According to HSE06@PBE, ZnMgTe2 in R3m (-1.5% strain along the [11-20] axis, no transverse cell relaxation) has a computed smallest direct gap of 2.187 eV.

According to PBE0@PBE, Zn3MgSSe3 in Pm has a computed smallest direct gap of 3.360 eV.

At the WC level, SnSi3O8 in C2/m shows a computed smallest direct gap of 3.310 eV.

At the PBE0@PBE level, YIn2N3 in C2/c (-3% biaxial strain in the (001) plane) shows a computed smallest direct gap of 2.818 eV.

According to rSCAN, GeC5 in P3m1 has a computed smallest direct gap of 2.896 eV.

At the SCAN level, AlB2N3 in C2/m shows a computed smallest direct gap of 3.430 eV.

At the DFT (PBE) level, pyrochlore lanthanum zirconium oxide shows a computed smallest direct gap of 3.957 eV.

According to DFT (PBEsol), Ga2InN3 in P3m1 (+2% biaxial strain parallel to (0001)) has a computed smallest direct gap of 0.366 eV.

At the hybrid DFT (HSE06) level, Janus SnSSe (+1.2% uniaxial deformation along [11-20]) shows a computed smallest direct gap of 1.923 eV.

According to HSE06@PBE, Zr2SrBaO6 in P4/mmm (+2% biaxial strain parallel to (001), zero out-of-plane strain) has a computed smallest direct gap of 5.313 eV.

According to HSE06@PBE, AlInPAs in R3m (+2% biaxial strain parallel to (0001)) has a computed smallest direct gap of 1.426 eV.

According to GW (G₀W₀@PBE), In2MgH8 in P-3m1 has a computed smallest direct gap of 5.666 eV.